Calculated properties

At the transition-state theory on HSE06-D3(BJ)//r2SCAN+rVV10 level, tetrakis(dimethylamido)hafnium adsorbed on a full inhibitor layer of 1,2,4-triazole (bound by triazole + OH* → C2H2N3* + H2O; 3.4 per nm²) on non-crystalline SiO2 with 4.1 surface OH groups per square nanometer (1.45 nm² supercell) (remark: not checked against measurements; one patch of a glass that a learned potential made; the slab has a lower form; with estimated vibrations) shows a log10 k_des (k_des in s⁻¹) for desorption of the intact molecule at 150 °C of 11.0.